[r²SCAN+rVV10] BiAlTeCl4 [I-4]: bulk modulus = 17 GPa
[r²SCAN+U] CrIn₃O₆ [Ia3̄]: bulk modulus = 179 GPa
[r²SCAN+rVV10] ordered Cd₀.₂Zn₀.₈Se₀.₈S₀.₂ [R3m]: bulk modulus = 67 GPa
[DFT (r2SCAN)] CdZn2O3 [Cc]: bulk modulus = 133 GPa
[DFT (r2SCAN)] Ni₆TbGe₄ [P6̄m2]: bulk modulus = 165 GPa
[DFT (r2SCAN)] V₂SnO₆ [P4₂/mnm]: bulk modulus = 242 GPa
[r²SCAN+rVV10] ZrHf₂N₄ [Pnma]: bulk modulus = 218 GPa
[DFT (r2SCAN)] alpha-thorium dicarbide [C2/c]: bulk modulus = 124 GPa